First-principles data

* AlGaAs2 [Cm], (010) surface, 4.0 Å film: r²SCAN ionization potential 5.9 eV
* chalcopyrite CdSnAs2 [I-42d], (110) surface, 4.3 Å film: HSE06+D3(BJ) ionization potential 5.7 eV
* Cs4PBr(11-20) surface [#166], 9.4 Å film: r²SCAN ionization potential 1.8 eV
* Sr3P4(010) surface [#43], 8.6 Å film: rSCAN ionization potential 3.3 eV
* HfSiO4 [I41/amd], (110) surface, 11.6 Å film: revPBE ionization potential 7.6 eV
* NaGeI3 [P21/m], sheet, 2 layers: r2SCAN+rVV10 ionization potential 6.2 eV
* zinc-blende gallium(III) antimonide(110) surface [#216], 6.6 Å film: LDA ionization potential 4.8 eV [expt.: ionisation energy 4.76 eV (single crystal, (110) face, photoelectric threshold)]
* tin(II) selenide (SnSe), 2D sheet: GGA-PBE ionization potential 4.1 eV